rev-vdW-DF2 run on reaction Al(CH₃)₂* + ZrF₄* → Al(CH₃)₂F* + ZrF₃* on D0₂₃-structured ZrAl₃(110) with Al termination (remark: the saddle has no imaginary mode on a rigid slab) finished: length of the breaking Zr-F bond in the transition state = 3.20 angstrom, aluminum-fluorine distance in the activated complex (bond being formed) = 1.93 angstrom, Q_ads^TS (Bader, net) = -1.35 e, E_ZPE(TS) − E_ZPE(IS) = -0.01 eV
DFT-r2SCAN run on interstitial C near the interface of nitrided SiO2 on 4H-SiC(11-20), 0.1 Å into the amorphous SiO2 from interface 2, bonded to 1 H + 1 N + 1 Si at charge +2, bonded to 1 O + 2 Si at charge -2 (remark: one site in one model; the defect moves or rebonds away from this site; the same calculation in HSE06 missed its lab check) finished: defect effective U parameter centered on charge state +1 = 0.16 eV